Computed values

TaWMo, slab cut parallel to the (100) plane, approximately 13 Å thick / r²SCAN / calculated band gap: 0.0 eV
Pt8Pd (I4/mmm, #139), (110) face, 5.9 Å thin film / GGA-PBEsol / surface energy: 2.2 J/m2
Cs2AuMnBr6 (I4/mmm, #139), (100) face, 7.7 Å thin film / GGA-PBEsol / electron affinity: 4.9 eV
Mg4Co (C2/c, #15), (001) face, 3.9 Å thin film / HSE / density of states within about 0.2 eV of the Fermi level: 0.449 states/eV per atom / spin polarisation near the Fermi level: -9.50 % / largest spin moment on one atom: 1.737 μB
AuCu I / PBEsol+D3 / density of states within about 0.4 eV of the Fermi level: 0.256 states/eV per atom
PbSn2Se2Te (P3m1, #156), (11-20) face, 4.3 Å thin film / HISS+SOC / calculated band gap: 1.6 eV
Sr2PtH6 (Cmce, #64) / HSE / volume: 12 Å³/atom
Ag2Au6InSb (C2, #5) / HSE / volume: 19 Å³/atom
SrCo2C2 (I4/mmm, #139), Mn_{Co} center, 1-in-10 replacement / r²SCAN / lattice constant a: 3.389 Å / lattice constant c: 10.76 Å / mean distance from the doped site to its 4 nearest neighbours: 1.875 Å / change in volume per atom: 0.861 %
ordered Ba0.5Sr0.5Cu3O4 (Immm, #71) / MACE-MPA-0 (machine-learned potential) / volume: 15 Å³/atom
CoNi6Ge4 (P3m1, #156) / r²SCAN / lattice constant a: 3.924 Å / lattice constant c: 9.944 Å
LaCo2SiP (I4mm) / optB88-vdW / density of states within about 0.4 eV of the Fermi level: 0.716 states/eV per atom / spin polarisation near the Fermi level: 16.87 % / largest spin moment on one atom: 0.554 μB